First-principles data

1. CH₂CH₂OH on Ru(0001) with preadsorbed ethylbenzene (1.3 molecules/nm²), 1.59 nm² cell, PhEt: ethylbenzene: rev-vdW-DF2 (remark: this method missed its lab check on clean surfaces; the clean surface's cell may differ in width) adsorption energy difference from the bare surface (positive if weaker) 0.26 eV
2. MoF5 adsorbed on Mo(110) precovered with 23.2 B per nm², 1.12 nm² cell: optB88-vdW//rev-vdW-DF2 (remark: the same calculation in rev-vdW-DF2 missed its lab check on clean surfaces; a ligand has nearly left the adsorbed molecule; an adsorbed state may be short-lived; it may split as it lands) adsorption energy difference from the bare surface (positive if weaker) 1.93 eV
3. atomic H adsorbed on Rh(111) precovered with 7.6 H per nm², 1.57 nm² cell: r²SCAN+rVV10//rev-vdW-DF2 (remark: the same calculation in rev-vdW-DF2 missed its lab check on clean surfaces; the slab's lower magnetic state isn't used; the clean surface's cell may differ in width) adsorption energy difference from the bare surface (positive if weaker) 0.02 eV
4. Co(CH₂CHCH₂)(CO)₃ adsorbed on the Si-precovered (14.1 nm⁻²), Co/Si-terminated (100) surface of CoSi, 1.56 nm² cell: r²SCAN+rVV10//rev-vdW-DF2 (remark: the same calculation in rev-vdW-DF2 missed its lab check on clean surfaces; the energy of spin polarization is rev-vdW-DF2's; an adsorbed state may be short-lived; the slab's lower magnetic state isn't used; it binds differently on the clean surface) adsorption energy difference from the bare surface (positive if weaker) 1.72 eV
5. NiCp adsorbed on Al/Ni-terminated NiAl(110) precovered with 3.7 I per nm², 1.64 nm² cell: RPBE//rev-vdW-DF2 (remark: the same calculation in rev-vdW-DF2 missed its lab check on clean surfaces; the clean surface's cell may differ in width) adsorption energy difference from the bare surface (positive if weaker) 0.02 eV
6. NH2 adsorbed on Ir(111) precovered with 1.2 (MeCp) per nm², 1.61 nm² cell: RPBE//rev-vdW-DF2 (remark: the same calculation in rev-vdW-DF2 missed its lab check on clean surfaces; the clean surface's cell may differ in width) adsorption energy difference from the bare surface (positive if weaker) 0.17 eV
7. Al(C₂H₅)₃* on Al-terminated θ-CuAl₂(001) precovered by C₂H₅* at 6.2 nm⁻², 1.46 nm² cell: RPBE//rev-vdW-DF2 (remark: the same calculation in rev-vdW-DF2 missed its lab check on clean surfaces; the surface itself rearranges; it binds differently on the clean surface) adsorption energy difference from the bare surface (positive if weaker) 0.38 eV